{"compound": "O vacancy plus added NH near the interface between amorphous HfO2 and the amorphous In2O3 beneath it", "system": "in the amorphous In2O3, 1.3 Å away from interface 1", "method": "r²SCAN", "remark": "one site in one model; a metastable level in HSE06; the glass itself may hold the carrier; the same calculation in HSE06 missed its lab check", "transition level above valence band of amorphous In2O3 (+1/0) [eV]": 0.70}